Simulation summary

Cd(OH)Cl in R3m, gap: HSE06, wavelength: 589, thickness: 500 by r²SCAN+rVV10 with independent particles and HSE06's gap -> spread of the onset of absorption between polarisations 0.66 eV, absorption coefficient at 589 nm 0.00 per μm, limiting solar efficiency of a film 500 nm thick 0.0 %, electronic permittivity by independent particles 3.34, Abbe number 37.6
Bi12RuO20 in R3, gap: HSE06, wavelength: 589, thickness: 500 by r²SCAN with independent particles and HSE06's gap -> spread of the onset of absorption between polarisations 0.01 eV, absorption coefficient at 589 nm 0.00 per μm, limiting solar efficiency of a film 500 nm thick 14.7 %, electronic permittivity by independent particles 5.56